Computed values

We ran HSE06-D3(BJ)//r2SCAN+rVV10 on the reaction O-H* + AlMe3 → O-AlMe2* + CH4 (AlMe3 = trimethylaluminium) at a full inhibitor layer of acetic acid (bound by AcOH + OH* → C2H3O2* + H2O; 3.4 per nm²), less one molecule per cell, on a-SiO2 (4.1 OH/nm²) (cell footprint 1.45 nm²) (remark: not checked against measurements; one patch of a glass that a learned potential made; the slab has a lower form) and found that its transition-state energy (relative to the separated reactants) is -0.46 eV, its activation barrier (from the adsorbed state) is 0.60 eV, its shift of the transition-state energy by the inhibitor (inhibited less uninhibited surface, each at its best site) is 0.42 eV, its reaction energy (from the separated reactants to the adsorbed products) is -2.18 eV and its reaction energy (from the separated reactants to the separated products) is -2.04 eV. We ran transition-state theory on r2SCAN+rVV10 on the reaction [C4H7O]* + MoF6 → F* + [C4H7O]MoF5* at a full inhibitor layer of butanal (bound by butanal → C4H7O* + ½ H2; 5.6 per nm²) on clean TiN(100) surface (in-plane cell area 1.78 nm², pressure of the gas 10 Pa) (remark: not checked against measurements; from a constrained structure, not a true saddle; its electronic state is in doubt; other bonds change too; the adsorbed precursor is ionized, so this holds only at about one per cell; the top may be a constrained point on the way into the layer; with estimated vibrations) and found that its log10 of the net rate per site in s⁻¹, ignoring competing reactions (250 °C) is 1.0, its log10 of the net rate per site in s⁻¹, ignoring competing reactions (400 °C) is 1.3 and its log10 of the net rate per site in s⁻¹, ignoring competing reactions (550 °C) is 1.2. We ran scalar-relativistic r2SCAN on a free pair of neutral sodium and zirconium atoms (most stable electronic state found) and found that its highest occupied orbital energy (0.5 Å apart) is -2.02 eV, its highest occupied orbital energy (0.6 Å apart) is -3.54 eV, its highest occupied orbital energy (0.7 Å apart) is -3.15 eV, its highest occupied orbital energy (0.8 Å apart) is -4.22 eV, its highest occupied orbital energy (0.9 Å apart) is -4.14 eV and its highest occupied orbital energy (1 Å apart) is -3.51 eV. When the band of the symmetric C-H stretch of CH3 bonded to N (mixed with the C-H stretch of CH2 bonded to C and N; the higher in wavenumber of 2 such; one mode per cell) at the reacting site after the step Ge-H* + Hf(NEtMe)4 → Ge-Hf(NEtMe)3* + HNEtMe on dimerized Ge(100) slab (2×1 reconstruction, one terminal H per dimer atom) (cell covering 1.3 square nanometres) is calculated with rev-vdW-DF2 (remark: the product may have lower forms), the harmonic wavenumber is 2874 cm-1. We ran PBEsol on HSE06 geometries on interstitial Al (Al_i) in Si (silicon) (charge +2, spin 1/2, about Td symmetry, nucleus: Si with 4 Si at 2.35 to 2.36 Å, 8.18 Å from the atom with the most spin, mean of 12 alike) (remark: another electronic state than HSE06's; not a gapped ground state in this method) and found that its net spin on the atom (in its Voronoi cell) is 0.005 electrons. We ran PBE0-D3(BJ)//ωB97X-D3(BJ) on gaseous In(NMe3) (name: (trimethylamine)indium) (remark: not checked against measurements) and found that its vertical ionization energy is 4.79 eV and its adiabatic ionization energy is 4.77 eV. When Ce on W's site in 2H-WSe2 in P63/mmc (with chemical potentials relative to the elements of 0 eV for Ce and 0 eV for W) is calculated with r2SCAN+rVV10 with HSE06 band edges (remark: not checked against measurements), the formation energy with Fermi level at valence band top (charge 0) is 0.01 eV, the formation energy with Fermi level at valence band top (charge -1) is 0.30 eV, the formation energy with Fermi level at valence band top (charge -2) is 1.07 eV and the formation energy with Fermi level in mid gap is -0.45 eV. When the reaction RuOF4(g) + 1/2 chd(g) → Ru(s) + 1/3 C6H6(g) + CF2O(g) + 2 HF(g) (chd: 1,3-cyclohexadiene) is calculated with ωB97M(2) with measured sublimation enthalpies (remark: the same calculation in ωB97M-V missed its lab check), the reaction enthalpy at 298 K is -4.15 eV. When Sn substituting for Zn near the a-Al2O3/a-InGaZn4O7 interface (a-InGaZn4O7 side of interface 1, d = 0.3 Å) is calculated with TASK (remark: one site in one model; a metastable level in HSE06; the glass itself may hold the carrier; the same calculation in HSE06 missed its lab check), the transition level above valence band of amorphous InGaZn4O7 (+2/+1) is 2.11 eV and the transition level above valence band of amorphous InGaZn4O7 (+1/0) is 1.57 eV. When one HF molecule in borophosphosilicate glass with a 3:2:14 molar ratio of boron to phosphorus to silicon (model composition Si28B6P4O75) (lowest-energy solute site in one amorphous cell, centred 2.12 Å from the nearest atom of the solute-free host, minimum solute–host separation r(H–O) = 1.47 Å) is calculated with PBE0-D3(BJ) on r2SCAN+rVV10 geometries (remark: not checked against measurements; the glass is a bond-switching model; for the intact gas, which may also react with the glass), the solution energy (from the free gas, negative if bound) is -0.38 eV. We ran r2SCAN+rVV10 on rescaled rev-vdW-DF2 geometries on subsurface O_i in Mo3Si(110) (Si termination) (most favorable subsurface site in the 2.15–4.3 Å depth range for the most weakly adsorbed atom at a coverage of 4.4 O atoms per nm² (3 per supercell), the rest left on the surface) (remark: the same calculation in rev-vdW-DF2 missed its lab check on pure metals) and found that its energy relative to O on the surface is 3.45 eV. When a free pair of neutral nitrogen and yttrium atoms (lowest-energy state found, zero impact parameter, as a function of c.m. collision energy) is calculated with scalar-relativistic MP2 (remark: not checked against measurements), the distance of closest approach (at 1 eV) is 1.360 Å, the distance of closest approach (at 3 eV) is 1.311 Å, the distance of closest approach (at 10 eV) is 1.197 Å, the distance of closest approach (at 30 eV) is 1.038 Å, the distance of closest approach (at 100 eV) is 0.831 Å and the distance of closest approach (at 300 eV) is 0.626 Å. We ran r2SCAN with HSE06 band edges on a Re atom occupying a Hf lattice site (Re_Hf) in HfO2 (hafnium oxide) in Pca21, No. 29 and found that its highest stable charge is 3 e and its lowest stable charge is -3 e. When a Pt atom (bonded to 8 C) of intact adsorbed Pt(MeCp)Me3 on bare amorphous InGaZnO4 substrate (at a coverage of 0.86/nm²) is calculated with HSE06 ΔSCF on r2SCAN+rVV10 geometries (remark: its lab check passed, but had no case like this; one small patch, and a learned potential made the glass; its calibration, in a metal, may not carry over; less sure for a transition metal in a compound), the core-level Pt 4f7/2 binding energy (from the vacuum level of the adsorbate-free surface, calibrated to one measured line) is 79.74 eV. When an isolated pair of neutral As and Re atoms (lowest electronic state found, relative to the separate atoms) is calculated with scalar-relativistic ωB97M-V (remark: not checked against measurements; lacks spin-orbit coupling, which matters here), the interaction energy (1.6 Å apart) is 9.710 eV, the interaction energy (1.8 Å apart) is 1.240 eV, the interaction energy (2 Å apart) is -1.611 eV and the interaction energy (2.2 Å apart) is -2.101 eV. We ran PBEsol on r2SCAN geometries on the (111) coherent twin boundary in Cu (copper) in Fm-3m, No. 225 (3% tensile strain normal to the plane, including the work done against the constant normal stress) (remark: not checked against measurements) and found that its fault energy is 18.3 mJ/m². When aqueous-phase Si–N bond cleavage by H2O, aided by F⁻, in the SiN_x model cluster Si(OH)3-N(SiH3)2 (3 additional explicit water molecules, 1 M etchant, direct pathway without adduct formation) is calculated with ωB97M-V/SMD//B3LYP-D4 (remark: this method missed its lab check; the change with temperature is unreliable; ωB97M-V's Si-N barriers are far below those from measured etch rates), the Gibbs energy barrier at 80 °C (largest rise from the reactants or any minimum reached first) is 108.2 kJ/mol and the log10 of the Eyring rate per bond in s⁻¹ (80 °C, 1 mol/L of etchant) is -3.1. We ran ωB97M-V/C-PCM//B3LYP-D4 on H3PO4-assisted hydrolysis of the Si–N bond in the SiCN cluster model Si(OH)3-N(CH3)2 in aqueous solution (3 additional explicit water molecules, 1 M etchant, associative mechanism) (remark: this method missed its lab check; in ωB97M-V/SMD it lies below a neighboring minimum, so is no barrier from that side) and found that its Gibbs energy of the second transition state relative to the separated reactants (H transfer, 25 °C) is -4.4 kJ/mol. We ran transition-state theory on r2SCAN-D4//PBE0-D3(BJ) on the gas-phase reaction TaF4(OEt) → TaHF4 + MeCHO (remark: not checked against measurements; the saddle lies below the separated products) and found that its log10 of the high-pressure rate constant in s⁻¹ (200 °C) is -7.9, its log10 of the high-pressure rate constant in s⁻¹ (300 °C) is -4.2 and its log10 of the high-pressure rate constant in s⁻¹ (400 °C) is -1.6. When the H interstitial near the SiO2/Si(001) interface (model 3) (5.6 Å into the amorphous SiO2 from interface 1, bonded to 1 O at charge +1, bonded to 1 Si at charge -1, Fermi level at the VBM of Si, against H2 molecules) is calculated with r2SCAN (remark: one site in one model; its depth differs with its charge; not checked against measurements), the formation energy (charge -1) is 2.43 eV. When a C vacancy near the SiO2/4H-SiC interface, with SiO2 on both polar faces (depth 0.6 Å in 4H-SiC from interface 2, C-face (000-1) 4H-SiC/SiO2, 4-fold Si-coordinated site) is calculated with HSE06 (remark: one site in one model; the defect moves or rebonds away from this site; this method missed its lab check; includes rebonding), the vertical level above valence band of 4H-SiC (charge +1 to 0) is 3.38 eV, the relaxation energy after the vertical transition (charge +1 to 0) is 1.47 eV, the vertical level above valence band of 4H-SiC (charge 0 to +1) is 0.47 eV, the relaxation energy after the vertical transition (charge 0 to +1) is 1.45 eV and the mass-weighted displacement ΔQ between the charge states (+1/0) is 16.3 amu^½ Å. We ran scalar-relativistic r2SCAN on an isolated pair of neutral H and O atoms (lowest electronic state found, classical scattering by the repulsive part of the potential, by centre-of-mass energy) (remark: not checked against measurements) and found that its momentum-transfer cross section (at 100 eV) is 0.373 Å², its momentum-transfer cross section (at 300 eV) is 0.151 Å² and its momentum-transfer cross section (at 1000 eV) is 0.0381 Å². When wurtzite AlN with 16.7% Zn and 16.7% Ge on the cation sublattice (relaxed lattice parameters and positions (zero stress), one Al32Zn8Ge8N48 SQS, no configurational averaging) is calculated with r2SCAN+rVV10, the effective coordination number of N is 3.9 and the mean bond length of N is 1.898 Å. We ran r2SCAN ΔSCF on r2SCAN+rVV10 geometries on a surface Zn atom (bonded to 4 O; 1.3 Å below the adsorbate-free surface's top heavy atom) beside the adsorbed product of the step OH* + CF3COOH → O2CCF3* + H2O on hydroxyl-covered wurtzite-type ZnO(0001) bearing 5.6 bridge-bonded OH groups per square nanometer (at a coverage of 0.92/nm²) (remark: its lab check passed, but had no case like this; the slab has an unscreened polarization field; the slab's own field lowers the top's lines by roughly 0.2 eV against the substrate's; its calibration, in a metal, may not carry over; the product may have lower forms) and found that its core-level Zn 2p3/2 binding energy (from the vacuum level of the adsorbate-free surface, calibrated to one measured line) is 1024.73 eV.